Calculated properties

At the r2SCAN+rVV10//rev-vdW-DF2 level, SiH4* → SiH3* + H* on Si-terminated RhSi(011) (MnP type, b < a < c) with 8.8 Cl nm⁻² preadsorbed (supercell area of 1.58 nm²) (remark: the same calculation in rev-vdW-DF2 missed its lab check on clean surfaces' barriers; the saddle is mainly another motion than the bond's breaking; it binds differently on the clean surface) shows an energy of the transition state less that on the clean surface, both relative to the gas of 0.44 eV.
At the DFT-PBEsol level, a Σ9 (221)[1-10] symmetric tilt grain boundary in face-centred cubic Cu with Pb replacing Cu at the boundary (boundary decorated with one Pb atom per 0.39 nm², elongated along its normal at 0 K with the cross-section held fixed, bicrystal cell of 80 sites, smallest width 5.1 Å, interboundary distance 12 Å) (remark: not checked against measurements; the boundary with Pb gave way in part first, so it may depend much on the loading steps) shows a change in the ideal tensile strength from the clean boundary's of -11.0 %.
At the DFT-r2SCAN level, a struck In lattice atom in InGaAs2 (CuAu-type ordered zincblende, As_4 first-neighbour shell, 144 atoms, T = 0 K, direction about 3° from [111] and 2° to the closest bond, passing 0.1 Å from the As atom 2.6 Å ahead, one MD run with a 10.9 eV recoil) (remark: not checked against measurements) shows a potential energy over the perfect crystal's (at the trajectory's highest frame) of 8.86 eV.
According to harmonic transition-state theory on optB88-vdW//rev-vdW-DF2, the reaction WO2Cl2* → WO2Cl* + Cl* on Si-terminated tetragonal WSi2(112) precovered with 12.9 O per nm² (1.24 nm² cell) (remark: the same calculation in rev-vdW-DF2 missed its lab check on clean surfaces' barriers; the surface itself rearranges; may include a further rebuilding of the surface; any barrier to entering the layer is left out) has a log10 of the reaction probability per collision from the gas (300 °C, if the layer doesn't block it) of -3.2.
At the HSE06-D3(BJ)//r2SCAN+rVV10 level, the reaction O-AlMeCl* + H2O2 → O-AlCl(OMe)* + H2O (oxidant's insertion; following O-H* + AlMe2Cl → O-AlMeCl* + CH4; the grafted Al is bonded to one O and one OH of the surface) on α-cristobalite SiO2(101) at a hydroxyl coverage of 4.9 nm⁻² (one OH per silanol Si) (cell area 1.63 nm²) shows a calculated gap of the thin slab with its surface states (before the step) of 6.39 eV, a highest occupied level of the slab (before the step, relative to vacuum) of -7.99 eV, a lowest unoccupied level of the slab (before the step, relative to vacuum) of -1.60 eV, a calculated gap of the thin slab with its surface states (after the step, with any gaseous product gone) of 5.99 eV, a highest occupied level of the slab (after the step, with any gaseous product gone, relative to vacuum) of -7.66 eV and a lowest unoccupied level of the slab (after the step, with any gaseous product gone, relative to vacuum) of -1.67 eV.
According to ωB97M-V/C-PCM//B3LYP-D4, Si–O bond cleavage in Si(OSiH3)2F-OSiH3 (a cluster model of SiO2) by HF together with H3O⁺ in aqueous solution (with 3 extra water molecules treated explicitly, 1 mol L⁻¹ preassembled etchant, via an associative pathway) (remark: this method missed its lab check) has a Gibbs energy of the third intermediate relative to the separated reactants (adduct, 25 °C) of 56.0 kJ/mol.
According to LAK on r2SCAN geometries, an H atom (neighbours Zn at 1.71 Å (which has 4 O), In at 1.87 Å (5 O), Zn at 2.17 Å (3 O); nearest O at 2.62 and 2.63 Å) at interstitial H (charge -1; as H on metal; nearest metals Zn at 1.7 Å, In at 1.9 Å, Zn at 2.2 Å, Zn at 3.3 Å and Zn at 3.3 Å) in In-Ga-Zn oxide (amorphous, 5:1:6 metal atomic ratio) (remark: such values missed their lab check, which had only other elements; a learned potential made the glass; usually not the lowest form at this charge) has a quadrupole coupling C_Q of ²H of 0.069 MHz and a field-gradient asymmetry η of 0.14.
According to r2SCAN molecular dynamics, the recoil ejection of HfF2 from the surface of non-crystalline HfO2 bearing 6.7 OH nm⁻², then with F in place of OH at 3.3 nm⁻² (one trajectory at a recoil energy of 13.9 eV, collective outward-normal kick to HfF2 including bridging ligands, 4 Hf-O and 1 F-Hf surface bonds, Hf 1.91 Å below the highest atom, 1.19 nm² cell, 0 K, departing species defined as the kicked atoms and any ligands hanging on them, excluding any that split off) (remark: may be off, as the trajectory didn't conserve energy well; a learned potential made the glass) has a kinetic energy of the departing fragment along the normal (at 263.28 fs) of 0.28 eV.
At the transition-state theory on PBEsol with r2SCAN+rVV10's prefactor level, a lone Co adatom on the Au-alloyed Ta(110) surface, with Au in 25% of top-layer sites (remark: not checked against measurements; the added element's arrangement is assumed) shows a rate per path of hopping in the easiest direction (25 °C) of 7e-05 s⁻¹, a rate per path of hopping in the easiest direction (100 °C) of 0.16 s⁻¹, a rate per path of hopping in the easiest direction (250 °C) of 1100 s⁻¹ and a rate per path of hopping in the easiest direction (400 °C) of 150000 s⁻¹.
At the r2SCAN+rVV10 level, the band of the O-H stretch of hydrogen-bonded OH bonded to two Al (the 2nd highest in wavenumber of 4 such; one mode per cell) at the reacting site after the step O-H* + (O)2HfCl2* → (O)3HfCl* + HCl (earlier: HfCl4 binds at O-H and loses Cl as HCl, then the grafted group loses Cl as HCl to another O-H) on hydroxylated α-Al2O3(0001) surface with 15.3 bridging OH groups per nm² (1.4 nm² surface cell) (remark: the product may have lower forms) shows a mean length of the stretching bonds of 0.962 Å, a Cartesian force constant between the bond's two atoms (along the bond) of 47.6 eV/Å² and a hydrogen-bond length from H to O of 2.01 Å.
According to HSE06-D3//r2SCAN+rVV10, BCl3 adsorbed on clean zinc-blende ZnS(110) (0.82 intact molecules per nm²) (remark: the same calculation in r2SCAN+rVV10 missed its lab check) has an adsorption energy (negative if bound) of -1.10 eV.
At the r2SCAN ΔSCF on r2SCAN+rVV10 geometries level, an N atom (bonded to 2 N, and to Ta of the surface) of intact adsorbed benzotriazole on clean c-TaN(100) with a distorted structure (coverage 0.65 × 10¹⁴ cm⁻²) (remark: its lab check passed, but had no case like this; the thin slab distorts; the surface is metastable, as it has a lower form; the slab is probably too thin, so it may be 0.4 eV off) shows a core-level N 1s binding energy (from the Fermi level, calibrated to one measured line) of 399.18 eV, a core-level N 1s binding-energy shift (relative to the substrate's own line) of 0.75 eV, an initial-state part of the N 1s shift (relative to the substrate's own line) of 0.16 eV and a final-state (screening) part of the N 1s shift (relative to the substrate's own line) of 0.59 eV.
According to DFT-r2SCAN, Rh on In's site in bixbyite In2O3 in Ia-3 (on the In site with 6 O neighbours at a mean 2.18 Å, net spin 1 μB at charge +1 and 0 μB at charge 0) (remark: such barriers missed their lab check, and real ones can be far lower) has a classical capture barrier from the configuration-coordinate curves (electron capture at charge +1) of 0.00 eV and a Marcus capture barrier (electron capture at charge +1) of 0.01 eV.
According to TASK, a Ga vacancy near the interface of Al2O3 on Ga-terminated GaAs(001) (0.1 Å into the GaAs from interface 1, the upper cation-terminated (001) face of GaAs against Al2O3, at a site bonded to 2 As + 3 O) (remark: one site in one model; a metastable level in HSE06; includes a wider rearrangement of the stack; not converged with the cell's size; the same calculation in HSE06 missed its lab check) has a transition level above valence band of GaAs (0/-1) of 0.03 eV, a transition level above valence band of GaAs (-1/-2) of 0.67 eV and a transition level above valence band of GaAs (-2/-3) of 0.44 eV.
At the r2SCAN-D4//rev-vdW-DF2 level, Cr(C5H5)(CO)3H as a crystalline solid (molecular solid crystallizing in P21/c, primitive cell containing 4 formula units) (remark: the same calculation in rev-vdW-DF2 missed its lab check on differences between like compounds) shows a static sublimation energy (no vibrations) of 81.4 kJ/mol, a sublimation enthalpy at 298 K of 76.8 kJ/mol and a D4 dispersion part of the static sublimation energy of 46.2 kJ/mol.
According to DFT-r2SCAN, interstitial Br diffusion in Al in No. 225 (Br adjacent to 8 Al at the highest saddle of the three-dimensional diffusion path, with host Al shifted out of lattice positions) (remark: rough, from a coarse k-mesh) has a relaxation volume of 40.0 Å³.